## TlSr2OsO6 (P1)
r2SCAN results
average atomic basin volume of thallium from Bader analysis: 24.4 Å³
average atomic basin volume of strontium from Bader analysis: 16.9 Å³
average atomic basin volume of osmium from Bader analysis: 9.6 Å³
average atomic basin volume of oxygen from Bader analysis: 14.2 Å³

## magnesium thioaluminate (No. 166)
r2SCAN+rVV10 results
average atomic basin volume of magnesium from Bader analysis: 5.4 Å³
average atomic basin volume of aluminum from Bader analysis: 5.4 Å³
average atomic basin volume of sulfur from Bader analysis: 31.9 Å³

## TaVMn2Fe2Ge2 (No. 115)
r2SCAN results
average atomic basin volume of tantalum from Bader analysis: 14.9 Å³
average atomic basin volume of vanadium from Bader analysis: 10.9 Å³
average atomic basin volume of manganese from Bader analysis: 12.1 Å³
average atomic basin volume of iron from Bader analysis: 12.9 Å³
average atomic basin volume of germanium from Bader analysis: 17.0 Å³

## copper diselenide (No. 194)
r2SCAN results
average atomic basin volume of copper from Bader analysis: 12.3 Å³
average atomic basin volume of selenium from Bader analysis: 24.9 Å³

## CsMnInCl4 (P21/m)
r2SCAN+U+rVV10 results
average atomic basin volume of cesium from Bader analysis: 38.0 Å³
average atomic basin volume of manganese from Bader analysis: 13.3 Å³
average atomic basin volume of indium from Bader analysis: 30.3 Å³
average atomic basin volume of chlorine from Bader analysis: 33.0 Å³

## V4Mn5Ru (No. 123)
r2SCAN results
average atomic basin volume of vanadium from Bader analysis: 11.7 Å³
average atomic basin volume of manganese from Bader analysis: 13.9 Å³
average atomic basin volume of ruthenium from Bader analysis: 17.4 Å³

## SrPt5Ga2 (No. 71)
r2SCAN results
average atomic basin volume of strontium from Bader analysis: 17.3 Å³
average atomic basin volume of platinum from Bader analysis: 20.3 Å³
average atomic basin volume of gallium from Bader analysis: 11.6 Å³

## YHf2Pt2 (No. 139)
r2SCAN results
average atomic basin volume of yttrium from Bader analysis: 17.8 Å³
average atomic basin volume of hafnium from Bader analysis: 15.4 Å³
average atomic basin volume of platinum from Bader analysis: 31.4 Å³

## BaFe(PO4)F2 (No. 14)
r2SCAN+U results
average atomic basin volume of barium from Bader analysis: 23.4 Å³
average atomic basin volume of iron from Bader analysis: 7.3 Å³
average atomic basin volume of phosphorus from Bader analysis: 2.8 Å³
average atomic basin volume of oxygen from Bader analysis: 14.6 Å³
average atomic basin volume of fluorine from Bader analysis: 12.9 Å³

## Ba4Ag4Si2Te9 (No. 55)
r2SCAN+rVV10 results
average atomic basin volume of silver from Bader analysis: 20.9 Å³
average atomic basin volume of barium from Bader analysis: 28.7 Å³
average atomic basin volume of silicon from Bader analysis: 16.0 Å³
average atomic basin volume of tellurium from Bader analysis: 41.3 Å³

## Sc5Mg2Rh2In (No. 127)
r2SCAN results
average atomic basin volume of scandium from Bader analysis: 13.7 Å³
average atomic basin volume of magnesium from Bader analysis: 18.1 Å³
average atomic basin volume of rhodium from Bader analysis: 37.8 Å³
average atomic basin volume of indium from Bader analysis: 39.7 Å³

## CuAsSe (Pnma)
r2SCAN results
average atomic basin volume of copper from Bader analysis: 15.2 Å³
average atomic basin volume of arsenic from Bader analysis: 22.7 Å³
average atomic basin volume of selenium from Bader analysis: 26.4 Å³

## YAg2Zn (Cmcm)
r2SCAN results
average atomic basin volume of yttrium from Bader analysis: 16.8 Å³
average atomic basin volume of silver from Bader analysis: 23.1 Å³
average atomic basin volume of zinc from Bader analysis: 18.1 Å³

## LaYCo2 (No. 26)
r2SCAN results
average atomic basin volume of lanthanum from Bader analysis: 25.8 Å³
average atomic basin volume of yttrium from Bader analysis: 19.0 Å³
average atomic basin volume of cobalt from Bader analysis: 23.8 Å³

## AuGaSi (No. 12)
r2SCAN results
average atomic basin volume of gold from Bader analysis: 24.1 Å³
average atomic basin volume of gallium from Bader analysis: 14.8 Å³
average atomic basin volume of silicon from Bader analysis: 15.6 Å³

## BaSrAuGeSi2 (No. 69)
r2SCAN results
average atomic basin volume of barium from Bader analysis: 26.8 Å³
average atomic basin volume of strontium from Bader analysis: 20.1 Å³
average atomic basin volume of gold from Bader analysis: 30.1 Å³
average atomic basin volume of germanium from Bader analysis: 27.2 Å³
average atomic basin volume of silicon from Bader analysis: 24.2 Å³

## CsBa2SnS4Cl (I4/mcm)
r2SCAN+rVV10 results
average atomic basin volume of cesium from Bader analysis: 35.6 Å³
average atomic basin volume of barium from Bader analysis: 26.2 Å³
average atomic basin volume of tin from Bader analysis: 18.2 Å³
average atomic basin volume of sulfur from Bader analysis: 33.1 Å³
average atomic basin volume of chlorine from Bader analysis: 30.8 Å³

## SrY2In2 (No. 127)
r2SCAN results
average atomic basin volume of strontium from Bader analysis: 23.6 Å³
average atomic basin volume of yttrium from Bader analysis: 22.7 Å³
average atomic basin volume of indium from Bader analysis: 42.9 Å³

## KCuPuTe3 (No. 63)
r2SCAN+rVV10 results
average atomic basin volume of potassium from Bader analysis: 21.9 Å³
average atomic basin volume of copper from Bader analysis: 16.3 Å³
average atomic basin volume of plutonium from Bader analysis: 21.5 Å³
average atomic basin volume of tellurium from Bader analysis: 42.9 Å³

## Cr2PdPt5 (No. 55)
r2SCAN results
average atomic basin volume of chromium from Bader analysis: 9.7 Å³
average atomic basin volume of palladium from Bader analysis: 14.8 Å³
average atomic basin volume of platinum from Bader analysis: 17.0 Å³

## Sc2MnZn6 (No. 164)
r2SCAN results
average atomic basin volume of scandium from Bader analysis: 12.4 Å³
average atomic basin volume of manganese from Bader analysis: 16.4 Å³
average atomic basin volume of zinc from Bader analysis: 17.6 Å³

## Cu2Mo3Se4 (No. 2)
r2SCAN results
average atomic basin volume of copper from Bader analysis: 14.8 Å³
average atomic basin volume of molybdenum from Bader analysis: 13.9 Å³
average atomic basin volume of selenium from Bader analysis: 26.3 Å³

## VAuZn (Cmcm)
r2SCAN results
average atomic basin volume of vanadium from Bader analysis: 11.8 Å³
average atomic basin volume of gold from Bader analysis: 20.7 Å³
average atomic basin volume of zinc from Bader analysis: 12.8 Å³

## LiBaBS3 (P21/c)
r2SCAN results
average atomic basin volume of lithium from Bader analysis: 3.6 Å³
average atomic basin volume of barium from Bader analysis: 26.7 Å³
average atomic basin volume of boron from Bader analysis: 4.4 Å³
average atomic basin volume of sulfur from Bader analysis: 31.7 Å³

## CsAgPdF6 (No. 149)
r2SCAN results
average atomic basin volume of cesium from Bader analysis: 37.8 Å³
average atomic basin volume of silver from Bader analysis: 21.4 Å³
average atomic basin volume of palladium from Bader analysis: 10.5 Å³
average atomic basin volume of fluorine from Bader analysis: 16.1 Å³

## IBrCl5 (No. 5)
r2SCAN+rVV10 results
average atomic basin volume of iodine from Bader analysis: 22.7 Å³
average atomic basin volume of bromine from Bader analysis: 34.7 Å³
average atomic basin volume of chlorine from Bader analysis: 31.2 Å³

## AuGeTe (No. 14)
r2SCAN+rVV10 results
average atomic basin volume of gold from Bader analysis: 24.3 Å³
average atomic basin volume of germanium from Bader analysis: 19.7 Å³
average atomic basin volume of tellurium from Bader analysis: 30.4 Å³

## Y3Co2 (Cmmm)
r2SCAN results
average atomic basin volume of yttrium from Bader analysis: 23.2 Å³
average atomic basin volume of cobalt from Bader analysis: 23.8 Å³

## BaAu2GeSeS3 (No. 1)
r2SCAN+rVV10 results
average atomic basin volume of barium from Bader analysis: 28.1 Å³
average atomic basin volume of gold from Bader analysis: 26.2 Å³
average atomic basin volume of germanium from Bader analysis: 13.3 Å³
average atomic basin volume of selenium from Bader analysis: 29.4 Å³
average atomic basin volume of sulfur from Bader analysis: 26.6 Å³

## Mg4Ag3Sn (No. 166)
r2SCAN results
average atomic basin volume of magnesium from Bader analysis: 6.5 Å³
average atomic basin volume of silver from Bader analysis: 30.1 Å³
average atomic basin volume of tin from Bader analysis: 38.5 Å³

## Ti4AsPN2 (No. 187)
r2SCAN results
average atomic basin volume of titanium from Bader analysis: 8.9 Å³
average atomic basin volume of arsenic from Bader analysis: 20.8 Å³
average atomic basin volume of phosphorus from Bader analysis: 19.4 Å³
average atomic basin volume of nitrogen from Bader analysis: 12.1 Å³

## Ni14PdCu (No. 38)
r2SCAN results
average atomic basin volume of nickel from Bader analysis: 10.8 Å³
average atomic basin volume of palladium from Bader analysis: 14.2 Å³
average atomic basin volume of copper from Bader analysis: 10.5 Å³